First-principles data

compound & symmetry & method & result \\
\hline
La3Ag3Al8 & Immm & r²SCAN & La 5d partial density of states at the Fermi level per eV per La atom 0.49; La 4f partial density of states at the Fermi level per eV per La atom 0.048; Ag 4d partial density of states at the Fermi level per eV per Ag atom 0.038; Al 3p partial density of states at the Fermi level per eV per Al atom 0.14 \\
Mn₃Cr₃B₈ & Pmm2 & r²SCAN & Cr 3d partial density of states at the Fermi level per eV per Cr atom 1.03; Mn 3d partial density of states at the Fermi level per eV per Mn atom 0.61; B 2p partial density of states at the Fermi level per eV per B atom 0.090 \\
Pd₇Sc₃ & C2/m & r²SCAN & Sc 3d partial density of states at the Fermi level per eV per Sc atom 0.46; Pd 4d partial density of states at the Fermi level per eV per Pd atom 0.11 \\
TaZr₂ & C2/m & r²SCAN & Zr 4d partial density of states at the Fermi level per eV per Zr atom 0.80; Ta 5d partial density of states at the Fermi level per eV per Ta atom 0.69 \\